Calculated properties

tetragonal MgSc2Ru4Al in P4/mmm, #123 by AM05 → N(E) within ~0.4 eV of EF 1.003 states/eV per atom
hexagonal Ta2BP in P6_3/mmc, #194 by HSE03 → N(E) within ~0.4 eV of EF 0.185 states/eV per atom
CaPt2AuO6 in C2/m, Cl substituting for O (3-fold site), 1 in 18 by DFT (PBEsol) (remark: doubtful: the average over energy may be far from the value at the Fermi level itself, and can even change the other way) → N(E) within ~0.4 eV of EF 0.264 states/eV per atom
orthorhombic InMnTiS3 in Cmcm, #63 by BEEF-vdW (remark: not the ground state) → N(E) within ~0.4 eV of EF 0.535 states/eV per atom, near-EF spin polarization -35.89 %, maximum spin magnetic moment on a single atom 2.955 μ_B
Co5Ge3 in Cmmm, neutral Co-on-Ge antisite (10-fold site), 32-atom cell by DFT (PBEsol) → N(E) within ~0.4 eV of EF 0.884 states/eV per atom, near-EF spin polarization -21.41 %, cell spin magnetic moment 9.51 μ_B, maximum spin magnetic moment on a single atom 1.864 μ_B
SrCuO2 in Cmcm by vdW-DF3-opt2 → N(E) within ~0.4 eV of EF 0.179 states/eV per atom
tetragonal Fe4Co5 in I4/mmm, #139, Ru_Fe defect, substituted fraction x = 1/12 by DFT (PBEsol) → N(E) within ~0.4 eV of EF 0.992 states/eV per atom, near-EF spin polarization -56.37 %, cell spin magnetic moment 56.26 μ_B, maximum spin magnetic moment on a single atom 2.677 μ_B
Mg3La3Ir2Au in P31m, neutral Mg interstitial, 27-atom cell by DFT (r2SCAN) → N(E) within ~0.4 eV of EF 0.599 states/eV per atom
rhombohedral ScZr4Se8 in R-3m, #166, neutral Sc_i defect, periodic cell with 26 atoms by DFT (r2SCAN) → N(E) within ~0.4 eV of EF 0.476 states/eV per atom
trigonal In6Al5GeP10Sb2 in P3m1, #156, pair arrangement: intermediate by DFT-LDA → N(E) within ~0.4 eV of EF 0.131 states/eV per atom
monoclinic Sn4S5SeTe2 in Pm, #6, Cl_S defect (site 5 of 5), substituted fraction x = 1/10 by HSEsol → N(E) within ~0.4 eV of EF 0.185 states/eV per atom
monoclinic Sc3SiSe2 in C2/c, #15 by DFT (PBEsol) → N(E) within ~0.4 eV of EF 0.320 states/eV per atom